| Compound | Space group | Case | Theory | Remark | Substitution energy [eV] |
|---|---|---|---|---|---|
| GaNa5Ge2 | P2_1/m, no. 11 | Pb_Ga center, 1/4 substitution | r2SCAN+rVV10 | doubtful: it includes the strain energy of another functional's geometry | 1.04 |
| IrFeYSi2 | I-4m2, no. 119 | Al_Fe center, 1/5 substitution | r2SCAN+rVV10 | - | -0.03 |